{"compound": "NiAuSn₄", "space_group": "P2₁/c, No. 14", "method": "r2SCAN+rVV10", "density of electronic states g(E) within roughly 0.4 eV on either side of the Fermi level [states/eV per atom]": 0.412}
{"compound": "In2Au2Sn", "space_group": "P21/m", "system": "(010) surface, 4.7 Å film", "method": "r2SCAN+SOC", "density of electronic states g(E) within roughly 0.2 eV on either side of the Fermi level [states/eV per atom]": 0.658}
{"compound": "double perovskite NaMgLaWO₆", "space_group": "C2/m, No. 12", "system": "point defect Sr_Na, 1 in 4", "method": "MS-PBEl", "remark": "doubtful: it includes the strain energy of another functional's geometry", "substitution energy [eV]": -0.98}
{"compound": "ZrRhAl5", "space_group": "P4/mmm", "method": "PET-MAD-S 1.6 (machine-learned potential)", "ΔHf [eV per atom]": -0.69}